Si dangling bond (three O back bonds) near the SiO2/Si(001) interface (model 2), 2.6 Å into the amorphous SiO2 from interface 1, total charge 0, reaction: Si-F + H2O → Si-OH + HF; RPBE (remark: one path at one site in one model; not checked against measurements); initial-state energy relative to the isolated neutral passivated site and gas-phase H2O: 0.08 eV; E(TS) w.r.t. isolated passivated site (q = 0) + gas-phase H2O: 1.99 eV; product-state energy referenced to the isolated neutral passivated defect and gaseous H2O: 1.23 eV